Calculated properties

We ran HSE06 on the Zn–F complex (Zn_Ga–F_N) in GaN (gallium nitride) (ground-state configuration in each charge state) (remark: a charge isn't stable at this strain; not checked against measurements) and found that its transition level above the valence band top at a hydrostatic volume change of +1.5% (+1/-1) is 3.165 eV and its transition level above the valence band top at +2% biaxial strain in the (001) plane (+1/-1) is 3.140 eV.
When the reaction Ru(CH2CHCH2)2(cod)* → Ru(cyclo[CCH2CH2CHCHCH2CH2CH])(CH2CHCH2)2* + H* on Ru(0001) precovered with 7.5 NH per nm² (1.59 nm² cell, cod: 1,5-cyclooctadiene) is calculated with rev-vdW-DF2 (remark: this method missed its lab check on clean surfaces' barriers; the layer has a lower arrangement that the search missed; it binds differently on the clean surface), the energy of the transition state less that on the clean surface, both relative to the gas is 1.23 eV.
We ran LAK on r2SCAN geometries on a Ga atom (bonded to 4 O at 1.79 to 1.88 Å) in amorphous In-Ga-Zn oxide (In:Ga:Zn = 2:1:3) (defect-free, quenched sample 3) (remark: such values missed their lab check; a learned potential made the glass) and found that its quadrupole coupling C_Q of ⁷¹Ga is -13.0 MHz.
When the Sc–Ge complex (Sc_Zr–Ge_Zr) in monoclinic zirconia (No. 14) (charge 0, spin 1/2, about C1 symmetry, nucleus: Zr with 7 O at 2.08 to 2.22 Å, 3.17 Å from the atom with the most spin) is calculated with r2SCAN on HSE06 geometries (remark: a lower, rearranged state exists; the isotropic part is numerically unsure by about 3 MHz; the isotropic part lacks core polarization; in a test radical the isotropic part was over 25% off the all-electron value), the isotropic ⁹¹Zr hyperfine coupling a is 5.13 MHz.
We ran BEEF-vdW on rescaled rev-vdW-DF2 geometries on interstitial N in the subsurface region of the Si-terminated C49 TiSi2(021) surface (axes a < c < b, 1.2 N atoms/nm², most stable site 2.37 to 4.73 Å deep) (remark: the same calculation in rev-vdW-DF2 missed its lab check on pure metals; the real surface would probably be partly covered by its own adatoms) and found that its absorption energy (N taken from gaseous NH3 minus 3/2 H2, negative if exothermic) is 1.93 eV and its energy relative to N on the surface is 2.24 eV.
We ran harmonic transition-state theory on rev-vdW-DF2 on SiF4* → SiF3* + F* on Pt(111) (remark: this method missed its lab check on barriers) and found that its log10 of the forward rate constant in s⁻¹ (200 °C) is -0.1, its log10 of the forward rate constant in s⁻¹ (300 °C) is 1.9, its log10 of the forward rate constant in s⁻¹ (400 °C) is 3.4, its log10 of the backward rate constant in s⁻¹ (300 °C, per site at unit coverages) is 10.7 and its log10 of the reaction probability per collision from the gas (300 °C) is -11.3.
We ran r2SCAN+rVV10 on an unsaturated bond on a Si atom bonded to three other Si atoms, close to the interface of HfO2 on Si(001) (0.7 Å into the Si from interface 2, the lower (001) face of Si against HfO2, total charge 0, reaction: Si• + HF → Si-F + H) (remark: one path at one site in one model; a carrier stays in the bands, so the reacting atoms have another charge; not checked against measurements) and found that its reaction energy from separated reactants to separated products is -0.23 eV.
When a surface Cu atom (bonded to 9 Cu, and to O of the adsorbate; 0.1 Å above the adsorbate-free surface's top heavy atom) beside intact adsorbed SiPh(OMe)3 on clean Cu(111) surface (surface coverage 0.67 nm⁻²) is calculated with PBEsol ΔSCF on r2SCAN+rVV10 geometries (remark: its lab check passed, but had no case like this), the core-level Cu 2p3/2 binding energy (from the Fermi level, calibrated to one measured line) is 932.50 eV and the core-level Cu 2p3/2 binding-energy shift (relative to the substrate's own line) is -0.31 eV.
We ran LAK on r2SCAN geometries on an O atom (bonded to 1 In and 2 Ga at 1.79 to 2.34 Å) in a-InGaO (In:Ga = 1:5) (non-defective cell, melt-quench realization 8) (remark: such values missed their lab check; a learned potential made the glass) and found that its quadrupole coupling C_Q of ¹⁷O is 5.13 MHz.
We ran harmonic transition-state theory on RPBE//rev-vdW-DF2 on the reaction SiH3N(CH3)2* → N(CH3)2* + SiH3* on Ru/Si-terminated CsCl-type RuSi(110) precovered with 12.3 O per nm² (simulation cell of 0.97 nm² in the surface plane) (remark: the surface itself rearranges; the layer rearranges into a lower form than its reference; an adsorbed state may be short-lived; it may split as it lands; counts from the reactant's rearranged layer; the top may be too high, as its layer is in a higher form than the reactant's; the search may have missed a lower arrangement of the layer; may include a further rebuilding of the surface; may be too fast, as any rise to the separated fragments isn't counted; the reactant is unbound in this method, so this means little) and found that its log10 of the forward rate constant in s⁻¹ (200 °C) is -19.1, its log10 of the forward rate constant in s⁻¹ (300 °C) is -14.1 and its log10 of the forward rate constant in s⁻¹ (400 °C) is -10.6.
When the 2H polytype of MoTe2 (P63/mmc) with nitrogen replacing 6.25% of the tellurium (1.6×10²¹ dopant atoms per cm³) (bulk layered host at its undoped r2SCAN+rVV10 lattice constants, regularly spaced neutral dopants, without spin-orbit effects) is calculated with r2SCAN on r2SCAN+rVV10 geometries (remark: not checked against measurements), the energy of the conduction valley at K relative to the band edge (undoped host) is 0.139 eV and the depth of the valence valley at K below the valence band edge (undoped host) is 0.071 eV.
We ran r2SCAN with half a core hole on an O atom (neighbours Ga at 1.83 Å (which has 4 O), Ga at 1.85 Å (5 O), Zn at 1.97 Å (4 O), Ga at 2.31 Å (4 O); 3.03 Å from the defect) at an O vacancy (charge 0; the missing O was bonded to 1 In and 2 Ga; nearest metals Ga at 1.5 Å, Ga at 1.6 Å, In at 2.3 Å, Zn at 2.9 Å and Zn at 2.9 Å) in a-InGaZnO (In:Ga:Zn = 1:2:1) (1 eV smearing, energy calibration from the experimental ZnO peak position) (remark: such values missed their lab check; a learned potential made the glass) and found that its onset of the O K-edge absorption (where the cross-section reaches 0.25 Mb) is 532.91 eV, its centroid of the O K-edge absorption (over 528 to 548 eV) is 539.68 eV, its peak energy of the O K-edge absorption (1st of 3 peaks) is 536.6 eV, its peak energy of the O K-edge absorption (2nd of 3 peaks) is 539.6 eV and its peak energy of the O K-edge absorption (3rd of 3 peaks) is 543.8 eV.
When the reaction Ni(CH3CH(CH3)NCHCHNC(CH3)CH3)(iPr-dad)* → Ni(iPr-dad)* + CH3CH(CH3)NCHCHNC(CH3)CH3* on Ni/Si-terminated NiSi(010) (axes b < a < c) (iPr-dad: 1,4-diisopropyl-1,4-diazabutadiene) is calculated with harmonic transition-state theory on r2SCAN+rVV10//rev-vdW-DF2 (remark: the same calculation in rev-vdW-DF2 missed its lab check on barriers; the surface itself rearranges), the log10 of the backward rate constant in s⁻¹ (300 °C, per site at unit coverages) is -10.1.
We ran r2SCAN+rVV10//rev-vdW-DF2 on the splitting of surface-bound Si3H8 into surface-bound SiH3SiHSiH3 and H on the Co/Si-terminated (100) face of CoSi already carrying 13.7 adsorbed silicon atoms per square nanometer (simulation cell of 1.17 nm² in the surface plane) (remark: the same calculation in rev-vdW-DF2 missed its lab check on clean surfaces' barriers; the slab's lower magnetic state isn't used) and found that its activation barrier from the adsorbed reactant is 0.45 eV, its reverse activation barrier from the separately adsorbed products is 1.61 eV and its energy of the transition state relative to the gas-phase reactant is -0.11 eV.
We ran r2SCAN-D4/SMD//B3LYP-D4 on aqueous silicon–hydrogen bond oxidation in the SiH(SiH3)2–H cluster model of Si with H2O2 as the oxidizer (1 further explicit water, etchant at 1 mol/L, an alternative to the lowest path found, one-step oxidation) (remark: this method missed its lab check) and found that its Gibbs energy barrier at 25 °C (largest rise from the reactants or any minimum reached first) is 126.4 kJ/mol.
When the reaction O-Al(OMe)2* + H2O → O-Al(OH)(OMe)* + MeOH (co-reactant's ligand exchange; following O-H* + Al(OMe)3 → O-Al(OMe)2* + MeOH; the grafted Al is bonded to one O and one OH of the surface) on (101) face of α-cristobalite (SiO2) bearing 4.9 single silanols (≡Si–OH) per square nanometre (periodic cell with a 1.63 nm² cross section) is calculated with RPBE//r2SCAN+rVV10 (remark: r2SCAN+rVV10 missed its lab check on barriers; the path ends above the lowest product, and the step's own rise may be far lower), the overall barrier (largest rise from any state to a later one, desorption included) is 1.28 eV.
When monoclinic (P21/c) Hf0.75Zr0.25O2 with Al on 6.25% of the cation sites and compensating vacancies on 1.56% of the O sites (stress-free, one quasi-random Hf23Zr7Al2O63 cell) is calculated with r2SCAN+rVV10 (remark: not checked against measurements), the shortest edge of the pseudocubic cell is 5.102 Å, the middle edge of the pseudocubic cell is 5.145 Å and the longest edge of the pseudocubic cell is 5.281 Å.
When a bilayer of α-In2Se3-type Al2Te3 (fourfold side up) on α-In2Se3-type Al2Te3 (fourfold side down) in AbBcA CaBbC stacking (stacking listed bottom to top, anions in uppercase) is calculated with optB86b-vdW (remark: not checked against measurements; sensitive to the choice of valence shells), the energy relative to AbBcA BcAaB stacking is 17.09 meV per unit cell and the interlayer spacing between the facing atomic planes is 3.442 Å.
We ran r2SCAN on a Co interstitial defect (Co_i) in MoSi2 (molybdenum disilicide) (No. 139) (remark: not checked against measurements; may not be converged with the cell's size) and found that its solution energy (against bulk Co) is 2.36 eV.
When the reaction MoO2F2* → MoOF2* + O* on Mo(110) precovered with 10.7 CO per nm² (1.12 nm² cell) is calculated with optB88-vdW//rev-vdW-DF2 (remark: the same calculation in rev-vdW-DF2 missed its lab check on clean surfaces' barriers; the layer rearranges into a higher form than its reference, and a lower one may exist; any barrier to entering the layer is left out), the energy of the transition state relative to the gas-phase reactant is -1.13 eV.
We ran CCSD(T)//ωB97X-D3(BJ) on the gas-phase dissociative electron attachment e⁻ + BCl2(NHtBu) → BCl(NHtBu) + Cl⁻ (remark: not checked against measurements) and found that its thermochemical threshold energy at 0 K is 1.56 eV.
We ran PBEsol ΔSCF on r2SCAN+rVV10 geometries on an O atom (bonded to C, and to C of the surface) of intact adsorbed acetic acid on clean diamond C(100)(2×1), symmetric-dimer reconstruction (surface coverage 0.99 nm⁻²) (remark: a lower magnetic state wasn't used; at best metastable, as a reacted form is lower) and found that its core-level O 1s binding energy (from the vacuum level of the adsorbate-free surface, calibrated to one measured line) is 537.33 eV.
We ran RPBE//rev-vdW-DF2 on CH3CH(CH3)NCHCH3 adsorbed on Al/Cu-terminated η2-CuAl(001) (axes b < c < a) (remark: the same calculation in rev-vdW-DF2 missed its lab check) and found that its adsorption energy (negative if bound) is -0.47 eV and its formation energy (against CH4(g), NH3(g) and H2(g)) is 4.77 eV.
We ran ωB97M-V//ωB97X-D3(BJ) on the gas-phase adduct of Hf(NH2)F3 with NH3 preceding protonolysis to Hf(NH2)2F2 and HF (S = 0) (remark: not checked against measurements) and found that its enthalpy at 298 K relative to the separated reactants is -90.9 kJ/mol.
We ran PBEsol + non-self-consistent spin-orbit coupling on rescaled r2SCAN geometries on Nb3Al (Pm-3n) (remark: not checked against measurements) and found that its bulk ballistic conductance per area at 300 K (along [10-1]) is 0.935 ×10¹⁵ S/m².
When the O vacancy (V_O) in α-tin monoxide (total spin moment of 1 μB in the +1 charge state and 0 μB in the 0 charge state) is calculated with HSE06 (remark: one charge is never the lowest (negative U); such barriers missed their lab check, and real ones can be far lower), the classical capture barrier from the configuration-coordinate curves (electron capture at charge +1) is 0.00 eV and the classical capture barrier from the configuration-coordinate curves (hole capture at charge 0) is 0.04 eV.
We ran G0W0@ωB97X-D3(BJ)//ωB97X-D3(BJ) on gaseous SbCl3(OMe2) (name: trichloro(dimethyl ether)antimony) (remark: not checked against measurements) and found that its binding energy of occupied level 2 (counted from the highest, with levels of like energy grouped) is 11.2 eV, its binding energy of occupied level 3 (counted from the highest, with levels of like energy grouped) is 11.2 eV, its binding energy of occupied level 4 (counted from the highest, with levels of like energy grouped) is 11.5 eV, its binding energy of occupied level 5 (counted from the highest, with levels of like energy grouped) is 12.0 eV, its binding energy of occupied level 6 (counted from the highest, with levels of like energy grouped) is 12.5 eV and its binding energy of occupied level 7 (counted from the highest, with levels of like energy grouped) is 13.1 eV.
We ran LAK ΔSCF on r2SCAN geometries on a Ga atom (neighbours O at 1.83, 1.83, 1.83 and 1.89 Å; nearest metal Zn at 2.73 Å; 3.57 Å from the defect) at interstitial H (charge +1; as a hydroxyl; nearest metals Ga at 2.2 Å, Ga at 2.4 Å, Ga at 2.6 Å, Ga at 3.1 Å and Zn at 3.3 Å) in a-GaZnO (Ga:Zn = 2:1) (remark: not checked against measurements; a learned potential made the glass; without the cell's charged background, about 0.2 eV higher per unit of positive charge) and found that its core-level Ga 2p binding-energy shift (relative to its element's mean in the defect-free film) is -0.13 eV.
We ran LC-ωPBE-D3(BJ)/SMD//B3LYP-D4 on the reaction Si(OH)3-SiH2OH + F⁻ (Si-Si cleavage, aqueous, Si cluster model) (explicit solvation by 3 further H2O, 1 mol dm⁻³ etchant, by an associative mechanism) (remark: this method missed its lab check) and found that its Gibbs energy of the first intermediate relative to the separated reactants (adduct, 25 °C) is 27.5 kJ/mol.
We ran PBEsol on r2SCAN+rVV10 geometries on a shorted capacitor of wurtzite Al0.67Sc0.33N (0001) between Pt(111) electrodes (8 cation planes thick, ordered alloy with zigzag chains of the rarer cation, fcc Pt strained to fit the film, single domain, with 1/3 O added for each outermost cation at its top interface, polarized toward the top interface) (remark: not checked against measurements; an interface reacted; includes any change in the interface's reconstruction) and found that its energy change from the stoichiometric interface (relative to O2 at 0 K, uncorrected) is -2.94 eV per O added.
We ran r2SCAN with semicore states on an O atom (bonded to 3 In and 1 Ga at 2.13 to 2.26 Å) in a-InGaZnO (In:Ga:Zn = 3:2:1) (non-defective cell, melt-quench realization 3) (remark: such values missed their lab check; a learned potential made the glass) and found that its quadrupole coupling C_Q of ¹⁷O is 2.52 MHz.
We ran PBEsol on Pca2₁ HfO2 with Ba on 3.12% and W on 3.12% of the cation sites (mechanically free, single Hf30BaWO64 SQS, monodomain, long axis as 1, polarization as 3, sign of P taken from the fluorite reference) (remark: not checked against measurements) and found that its elastic constant C44 is 85 GPa, its elastic constant C55 is 81 GPa and its elastic constant C66 is 120 GPa.